formula, space group, system, functional, remark, result
CsCl-type ScRu, -, "(111) biaxial strain, ε = +3%", GGA-PBEsol, -, "density of states within about 0.2 eV of the Fermi level 0.934 states/eV per atom; mean Fermi velocity 4.967 10⁵ m/s; energy relative to the unstrained cell 18.15 meV/atom; mean in-plane stress, positive in tension 5.979 GPa"
SnSi3, P3m1, on the lattice of GeSi3, r²SCAN, -, density of states within about 0.2 eV of the Fermi level 0.096 states/eV per atom
bcc indium metal, -, -, GGA-PBEsol, -, density of states within about 0.2 eV of the Fermi level 0.448 states/eV per atom; mean Fermi velocity 15.42 10⁵ m/s; elastic constant C11 44.84 GPa; elastic constant C12 47.14 GPa; elastic constant C44 11.48 GPa
CsCl-type RuZr, -, -, GGA-PBEsol, -, density of states within about 0.2 eV of the Fermi level 0.302 states/eV per atom; mean Fermi velocity 6.309 10⁵ m/s
GeTiCSn, "Pmm2, No. 25", -, LDA, -, density of states within about 0.2 eV of the Fermi level 0.608 states/eV per atom
AgCuS2, P21/c, +2.4% biaxial strain in the (001) plane, LDA, -, density of states within about 0.2 eV of the Fermi level 0.391 states/eV per atom
VNiF, R3m, -0.75% biaxial strain in the (0001) plane, LDA, -, density of states within about 0.2 eV of the Fermi level 0.973 states/eV per atom; mean Fermi velocity 2.565 10⁵ m/s
PbGe, "F4̄3m, No. 216", -, optB86b-vdW, -, density of states within about 0.2 eV of the Fermi level 0.188 states/eV per atom; mean Fermi velocity 8.236 10⁵ m/s
BiInO₂Te, "I4mm, No. 107", -, r²SCAN, -, density of states within about 0.2 eV of the Fermi level 0.177 states/eV per atom
InBNAs, P3m1, on the lattice of GaBNAs, r²SCAN, doubtful, density of states within about 0.2 eV of the Fermi level 0.289 states/eV per atom; mean Fermi velocity 8.492 10⁵ m/s
CoNi₃Ge₂Si₂, "Pm, No. 6", "(001) plane strained biaxially by +1.5%, remaining dimensions unchanged", AM05, -, "density of states within about 0.2 eV of the Fermi level 0.303 states/eV per atom; energy relative to the unstrained cell 7.162 meV/atom; mean in-plane stress, positive in tension 5.873 GPa"
MnFe₂Ni₃, "P2/m, No. 10", -, PW91, -, density of states within about 0.2 eV of the Fermi level 0.778 states/eV per atom; spin polarisation near the Fermi level -25.30 %; largest spin moment on one atom 3.092 μB